Calculations on an adatom of Mo on free-standing monolayer 2H-WSe2 with dielectric-dependent range-separated hybrid r2SCAN (remark: the same atoms are lower as another defect; such values missed their lab check) yield a (+/0) level relative to the valence band maximum of 1.11 eV, a (+/0) level's depth below the conduction band minimum of 1.47 eV and a (+1/0) charge transition level relative to the vacuum level of -4.66 eV.
Calculations on a C-on-B substitution (CB) in c-BN with DD-RSH-CAM (remark: this method missed its lab check) yield a (+/-) level relative to the valence band maximum of 5.65 eV and a (+/-) level's depth below the conduction band minimum of 0.90 eV.